DFT results

| Formula | Symmetry | System | Method | Remark | Result |
|---|---|---|---|---|---|
| TaSnSe$_{4}$ | - | atomically thin sheet | PBE | - | electron work function 5.2 eV |
| CdZnGa$_{4}$O$_{8}$ | F$\bar{4}$3m | - | SevenNet-l3i5 (machine-learned potential) | without LO-TO splitting | top zone-centre optical mode 702 1/cm |